Simulation summary

| compound | space group | system | theory | result | expt. |
|---|---|---|---|---|---|
| MgSnP2 | P-4m2 | - | r2SCAN | crystallographic density Dx 3.42 g/cm³; energy above the convex hull of competing phases 19 meV per atom; cohesive energy 3.33 eV atom⁻¹ | - |
| ordered BiBr0.5Cl0.5 | No. 8 | - | optB86b-vdW | crystallographic density Dx 6.65 g/cm³ | - |
| LaIr2Ge7 | No. 65 | - | r2SCAN | crystallographic density Dx 8.56 g/cm³; energy above the convex hull of competing phases 105 meV per atom; cohesive energy 4.90 eV atom⁻¹; DOS at EF 0.26 per eV per atom | - |
| MoAsTeSe | No. 164 | - | r²SCAN+D4 | crystallographic density Dx 6.59 g/cm³; energy above the convex hull of competing phases 28 meV per atom | - |
| TiSnSb | No. 70 | - | r2SCAN | crystallographic density Dx 7.32 g/cm³; energy above the convex hull of competing phases 49 meV per atom; cohesive energy 3.83 eV atom⁻¹; DOS at EF 0.52 per eV per atom | - |
| RaIn2O4 | No. 227 | - | r2SCAN | crystallographic density Dx 7.44 g/cm³; energy above the convex hull of competing phases 99 meV per atom; cohesive energy 4.53 eV atom⁻¹ | - |
| Ca3MgSi2 | No. 26 | - | r²SCAN+rVV10 | crystallographic density Dx 2.23 g/cm³; energy above the convex hull of competing phases 10 meV per atom; cohesive energy 3.54 eV atom⁻¹ | - |
| K2Na2Se3S3 | No. 1 | - | r²SCAN+rVV10 | crystallographic density Dx 3.04 g/cm³; energy above the convex hull of competing phases 30 meV per atom; cohesive energy 3.01 eV atom⁻¹ | - |
| SrSn2Se3 | No. 164 | - | r²SCAN+rVV10 | crystallographic density Dx 5.48 g/cm³; cohesive energy 3.87 eV atom⁻¹ | - |
| Tl2NiSiSe4 | No. 140 | - | r²SCAN+rVV10 | crystallographic density Dx 6.73 g/cm³; energy above the convex hull of competing phases 40 meV per atom; cohesive energy 3.62 eV atom⁻¹ | - |
| GaTh2N2 | No. 129 | - | r²SCAN+rVV10 | crystallographic density Dx 10.38 g/cm³; energy above the convex hull of competing phases 179 meV per atom; cohesive energy 6.44 eV atom⁻¹; DOS at EF 0.47 per eV per atom | - |
| CsCd4As3 | No. 123 | - | r2SCAN | crystallographic density Dx 5.95 g/cm³ | - |
| NaLi3(NO3)4 | No. 155 | - | r2SCAN | crystallographic density Dx 2.35 g/cm³; cohesive energy 3.96 eV atom⁻¹ | - |
| MoOCl4 | No. 79 | - | r²SCAN+D4 | crystallographic density Dx 2.96 g/cm³; energy above the convex hull of competing phases -40 meV per atom | - |
| TlAcSe2 | No. 166 | - | r2SCAN | crystallographic density Dx 7.07 g/cm³; energy above the convex hull of competing phases 3 meV per atom; cohesive energy 4.33 eV atom⁻¹ | - |
| LuGeTe4 | No. 63 | - | r²SCAN+D4 | crystallographic density Dx 6.67 g/cm³; energy above the convex hull of competing phases 89 meV per atom; DOS at EF 0.22 per eV per atom | - |
| Mg7Hg4 | No. 72 | - | r2SCAN | crystallographic density Dx 6.80 g/cm³; cohesive energy 1.41 eV atom⁻¹; DOS at EF 0.321 per eV per atom | - |
| Li6Mg5In4Cl20 | No. 12 | - | r²SCAN+rVV10 | crystallographic density Dx 2.91 g/cm³; energy above the convex hull of competing phases 24 meV per atom; cohesive energy 3.48 eV atom⁻¹ | - |
| LiSrP | No. 194 | - | r2SCAN | crystallographic density Dx 3.13 g/cm³; energy above the convex hull of competing phases -69 meV per atom; cohesive energy 3.41 eV atom⁻¹ | - |
| CuZrN2 | No. 194 | - | r2SCAN | crystallographic density Dx 5.50 g/cm³; energy above the convex hull of competing phases 385 meV per atom; cohesive energy 5.46 eV atom⁻¹; DOS at EF 0.46 per eV per atom | - |
| KAuF6 | No. 148 | - | r2SCAN | crystallographic density Dx 4.94 g/cm³; energy above the convex hull of competing phases -108 meV per atom | - |
| RuCu2Be3 | P-3m1 | - | r2SCAN | crystallographic density Dx 7.13 g/cm³; cohesive energy 4.44 eV atom⁻¹; DOS at EF 0.36 per eV per atom | - |
| Li2ThBr6 | No. 162 | - | r²SCAN+rVV10 | crystallographic density Dx 4.71 g/cm³; energy above the convex hull of competing phases 36 meV per atom; cohesive energy 3.89 eV atom⁻¹ | - |
| HoHg | No. 221 | - | r2SCAN | crystallographic density Dx 12.26 g/cm³; DOS at EF 0.65 per eV per atom | - |
| Sr(N3)2 | No. 139 | - | r2SCAN | crystallographic density Dx 2.58 g/cm³; energy above the convex hull of competing phases 89 meV per atom; cohesive energy 4.55 eV atom⁻¹ | Sr(N3)2 (Fddd): density 2.73 g/cm³ |
| LiTc2Pd2 | No. 166 | - | r2SCAN | crystallographic density Dx 9.70 g/cm³; cohesive energy 4.60 eV atom⁻¹; DOS at EF 0.609 per eV per atom | - |
| TlAuS2 | No. 122 | - | r2SCAN | crystallographic density Dx 7.56 g/cm³; energy above the convex hull of competing phases 193 meV per atom; DOS at EF 0.03 per eV per atom | - |
| NbMoB4 | No. 191 | - | r2SCAN | crystallographic density Dx 7.16 g/cm³; energy above the convex hull of competing phases 92 meV per atom; cohesive energy 6.65 eV atom⁻¹; DOS at EF 0.39 per eV per atom | - |
| CsAgMoS4 | No. 82 | - | r²SCAN+rVV10 | crystallographic density Dx 4.03 g/cm³; energy above the convex hull of competing phases 44 meV per atom; cohesive energy 3.97 eV atom⁻¹ | - |
| LiMnSb | F-43m | - | r2SCAN | crystallographic density Dx 4.53 g/cm³; cohesive energy 2.91 eV atom⁻¹ | - |
| MnRh2H | I-4m2 | - | r2SCAN | crystallographic density Dx 9.73 g/cm³; energy above the convex hull of competing phases 54 meV per atom; cohesive energy 4.29 eV atom⁻¹; DOS at EF 0.60 per eV per atom | - |
| ZrSb2 | No. 129 | spin-restricted | r2SCAN | crystallographic density Dx 7.53 g/cm³; cohesive energy 4.16 eV atom⁻¹; DOS at EF 0.39 per eV per atom | - |